Computed values

Formula & Space group & Theory & Computed excess of the least direct gap over the band gap by DD-RSH-CAM [eV] \\
\hline
zinc-blende InP & F$\bar{4}$3m, No. 216 & DD-RSH-CAM with spin-orbit coupling & 0.00 \\